DFT results

Q: What does DFT-PBE give for N incorporated on the O sublattice (site 4 of 4) in WTiBi<sub>2</sub>O<sub>8</sub> [C2, monoclinic] (6.25% N substitution)?
A: The lattice constant a is 7.243 Å, the lattice constant b is 11.62 Å, the lattice constant c is 5.128 Å, the mean distance from the doped site to its nearest neighbour is 1.982 Å and the change in volume per atom is 3.535 %.

Q: What does DFT (r2SCAN) give for a neutral O vacancy (site 2 of 3) in Ge3SiO8 [Immm] (36-atom cell)?
A: The mean outward shift of the defect site's first shell of neighbours is -0.166 Å and the largest shift of a host atom is 0.647 Å.

Experimentally, TiO2 (brookite, Pbca) has a mean surface energy of 1 J/m² (calorimetry).
Q: What does SevenNet-0 (machine-learned potential) give for brookite titanium dioxide (010) (slab thickness = 13.8 Å)?
A: The surface energy is 0.8 J/m².

Q: What does vdW-DF-cx give for Bi<sub>2</sub>GaIn (001) [P-4m2, tetragonal] (slab thickness = 19.1 Å)?
A: The work function is 4.4 eV.